Calculated properties

Task: estimate the r2SCAN+rVV10 result for Ga₄BiAs₃ (No. 215).
Answer: states at the Fermi level per eV per atom of its element (Ga 4s) 0.00, states at the Fermi level per eV per atom of its element (Ga 4p) 0.00, states at the Fermi level per eV per atom of its element (Bi 6s) 0.00, states at the Fermi level per eV per atom of its element (Bi 6p) 0.003, states at the Fermi level per eV per atom of its element (As 4s) 0.00 and states at the Fermi level per eV per atom of its element (As 4p) 0.002

Task: estimate the r²SCAN result for Ti₄Mn₃Cu (No. 123).
Answer: states at the Fermi level per eV per atom of its element (Ti 3d) 0.73, states at the Fermi level per eV per atom of its element (Mn 3d) 0.73 and states at the Fermi level per eV per atom of its element (Cu 3d) 0.24

Q: What does r²SCAN give for Sr₃Si₅ (No. 43)?
A: The states at the Fermi level per eV per atom of its element (Sr 4d) is 0.15 and the states at the Fermi level per eV per atom of its element (Si 3p) is 0.18.

Q: What does r²SCAN give for La8Co4Ag (C2/m)?
A: The states at the Fermi level per eV per atom of its element (La 5d) is 0.86, the states at the Fermi level per eV per atom of its element (La 4f) is 0.059, the states at the Fermi level per eV per atom of its element (Co 3d) is 0.30 and the states at the Fermi level per eV per atom of its element (Ag 4d) is 0.059.

Task: estimate the r²SCAN result for Pt19Ge12 (C2).
Answer: states at the Fermi level per eV per atom of its element (Pt 5d) 0.24, states at the Fermi level per eV per atom of its element (Ge 4s) 0.063 and states at the Fermi level per eV per atom of its element (Ge 4p) 0.23

Q: What does r²SCAN give for ScCuAu₄Zn₂ (No. 166)?
A: The states at the Fermi level per eV per atom of its element (Sc 3d) is 0.81, the states at the Fermi level per eV per atom of its element (Cu 3d) is 0.095, the states at the Fermi level per eV per atom of its element (Au 5d) is 0.067 and the states at the Fermi level per eV per atom of its element (Zn 3d) is 0.006.

Task: estimate the r²SCAN result for trimanganese silicide (No. 225).
Answer: states at the Fermi level per eV per atom of its element (Mn 3d) 0.64 and states at the Fermi level per eV per atom of its element (Si 3p) 0.031

Q: What does r²SCAN give for TmRuSi (No. 62)?
A: The states at the Fermi level per eV per atom of its element (Tm 5d) is 0.70, the states at the Fermi level per eV per atom of its element (Ru 4d) is 0.80 and the states at the Fermi level per eV per atom of its element (Si 3p) is 0.48.

Q: What does r²SCAN give for Sc₃Cu (No. 71)?
A: The states at the Fermi level per eV per atom of its element (Sc 3d) is 0.99 and the states at the Fermi level per eV per atom of its element (Cu 3d) is 0.14.

Task: estimate the r²SCAN result for La3Ga8 (Immm).
Answer: states at the Fermi level per eV per atom of its element (La 5d) 0.51, states at the Fermi level per eV per atom of its element (La 4f) 0.056, states at the Fermi level per eV per atom of its element (Ga 4s) 0.020 and states at the Fermi level per eV per atom of its element (Ga 4p) 0.13

Task: estimate the r²SCAN result for Lu₃C₂H (No. 71).
Answer: states at the Fermi level per eV per atom of its element (Lu 5d) 0.037, states at the Fermi level per eV per atom of its element (Lu 4f) 0.001, states at the Fermi level per eV per atom of its element (C 2p) 0.031 and states at the Fermi level per eV per atom of its element (H 1s) 0.00

Task: estimate the r2SCAN+U+rVV10 result for Sr3LaBi4Cu2O12 (P1).
Answer: states at the Fermi level per eV per atom of its element (Sr 4d) 0.011, states at the Fermi level per eV per atom of its element (La 5d) 0.026, states at the Fermi level per eV per atom of its element (La 4f) 0.005, states at the Fermi level per eV per atom of its element (Bi 6s) 0.015, states at the Fermi level per eV per atom of its element (Bi 6p) 0.33 and states at the Fermi level per eV per atom of its element (Cu 3d) 0.007

Task: estimate the r²SCAN result for MnNi5Al4 (P4/mmm).
Answer: states at the Fermi level per eV per atom of its element (Mn 3d) 0.24, states at the Fermi level per eV per atom of its element (Ni 3d) 0.53 and states at the Fermi level per eV per atom of its element (Al 3p) 0.24

Q: What does r²SCAN give for Mg₃Pt₂Ge₂ (No. 57)?
A: The states at the Fermi level per eV per atom of its element (Pt 5d) is 0.13, the states at the Fermi level per eV per atom of its element (Ge 4s) is 0.030 and the states at the Fermi level per eV per atom of its element (Ge 4p) is 0.29.

Task: estimate the r²SCAN result for MgPd₃In₂ (No. 164).
Answer: states at the Fermi level per eV per atom of its element (Pd 4d) 0.22, states at the Fermi level per eV per atom of its element (In 5s) 0.082 and states at the Fermi level per eV per atom of its element (In 5p) 0.42

Task: estimate the r²SCAN result for Fe₂Co (No. 65).
Answer: states at the Fermi level per eV per atom of its element (Fe 3d) 0.31 and states at the Fermi level per eV per atom of its element (Co 3d) 0.28

Q: What does r²SCAN give for RuCuZn₂ (No. 225)?
A: The states at the Fermi level per eV per atom of its element (Ru 4d) is 0.58, the states at the Fermi level per eV per atom of its element (Cu 3d) is 0.040 and the states at the Fermi level per eV per atom of its element (Zn 3d) is 0.014.

Q: What does r²SCAN give for Ta₄Nb₄Pt (No. 139)?
A: The states at the Fermi level per eV per atom of its element (Ta 5d) is 0.62, the states at the Fermi level per eV per atom of its element (Nb 4d) is 0.70 and the states at the Fermi level per eV per atom of its element (Pt 5d) is 0.15.

Q: What does r²SCAN give for LaRhP₂ (No. 166)?
A: The states at the Fermi level per eV per atom of its element (La 5d) is 0.021, the states at the Fermi level per eV per atom of its element (La 4f) is 0.002, the states at the Fermi level per eV per atom of its element (Rh 4d) is 0.019 and the states at the Fermi level per eV per atom of its element (P 3p) is 0.007.

Q: What does r²SCAN give for La₂PtCu₃Ge₄ (No. 115)?
A: The states at the Fermi level per eV per atom of its element (La 5d) is 0.44, the states at the Fermi level per eV per atom of its element (La 4f) is 0.076, the states at the Fermi level per eV per atom of its element (Pt 5d) is 0.35, the states at the Fermi level per eV per atom of its element (Cu 3d) is 0.11, the states at the Fermi level per eV per atom of its element (Ge 4s) is 0.039 and the states at the Fermi level per eV per atom of its element (Ge 4p) is 0.31.

Q: What does r²SCAN give for Ca2Ni3ZnSi4 (P-4m2)?
A: The states at the Fermi level per eV per atom of its element (Ca 3d) is 0.34, the states at the Fermi level per eV per atom of its element (Ni 3d) is 0.47, the states at the Fermi level per eV per atom of its element (Zn 3d) is 0.022 and the states at the Fermi level per eV per atom of its element (Si 3p) is 0.42.

Q: What does r²SCAN give for Sc₂MgAg₂ (No. 127)?
A: The states at the Fermi level per eV per atom of its element (Sc 3d) is 1.65 and the states at the Fermi level per eV per atom of its element (Ag 4d) is 0.053.

Q: What does r²SCAN give for NbNi₁₂Ga₃ (No. 123)?
A: The states at the Fermi level per eV per atom of its element (Nb 4d) is 0.22, the states at the Fermi level per eV per atom of its element (Ni 3d) is 0.57, the states at the Fermi level per eV per atom of its element (Ga 4s) is 0.054 and the states at the Fermi level per eV per atom of its element (Ga 4p) is 0.097.

Q: What does r²SCAN give for KMo₃S₃ (No. 176)?
A: The states at the Fermi level per eV per atom of its element (Mo 4d) is 0.013 and the states at the Fermi level per eV per atom of its element (S 3p) is 0.002.

Q: What does r2SCAN+U give for Sr2TiTaO6 (P4/mmm)?
A: The states at the Fermi level per eV per atom of its element (Sr 4d) is 0.019, the states at the Fermi level per eV per atom of its element (Ti 3d) is 0.78, the states at the Fermi level per eV per atom of its element (Ta 5d) is 0.36 and the states at the Fermi level per eV per atom of its element (O 2p) is 0.021.

Q: What does r²SCAN give for Ca5Sn3 (I4/mcm)?
A: The states at the Fermi level per eV per atom of its element (Ca 3d) is 0.42, the states at the Fermi level per eV per atom of its element (Sn 5s) is 0.022 and the states at the Fermi level per eV per atom of its element (Sn 5p) is 1.19.

Q: What does r²SCAN give for ZrVCo4 (F-43m)?
A: The states at the Fermi level per eV per atom of its element (Zr 4d) is 0.29, the states at the Fermi level per eV per atom of its element (V 3d) is 0.51 and the states at the Fermi level per eV per atom of its element (Co 3d) is 1.03.

Q: What does r²SCAN give for CaCoIrB₂ (No. 119)?
A: The states at the Fermi level per eV per atom of its element (Ca 3d) is 0.13, the states at the Fermi level per eV per atom of its element (Co 3d) is 0.23, the states at the Fermi level per eV per atom of its element (Ir 5d) is 0.088 and the states at the Fermi level per eV per atom of its element (B 2p) is 0.11.

Q: What does r²SCAN give for CuZn₂F₈ (No. 12)?
A: The states at the Fermi level per eV per atom of its element (Cu 3d) is 0.22, the states at the Fermi level per eV per atom of its element (Zn 3d) is 0.26 and the states at the Fermi level per eV per atom of its element (F 2p) is 0.19.

Task: estimate the r²SCAN result for TaVMn₂ (No. 123).
Answer: states at the Fermi level per eV per atom of its element (Ta 5d) 0.13, states at the Fermi level per eV per atom of its element (V 3d) 0.19 and states at the Fermi level per eV per atom of its element (Mn 3d) 0.21

Q: What does r²SCAN give for Rh4CuAl3 (R-3m)?
A: The states at the Fermi level per eV per atom of its element (Rh 4d) is 0.47, the states at the Fermi level per eV per atom of its element (Cu 3d) is 0.31 and the states at the Fermi level per eV per atom of its element (Al 3p) is 0.11.

Q: What does r²SCAN give for V₂ReRu (No. 123)?
A: The states at the Fermi level per eV per atom of its element (V 3d) is 1.19, the states at the Fermi level per eV per atom of its element (Re 5d) is 0.19 and the states at the Fermi level per eV per atom of its element (Ru 4d) is 0.56.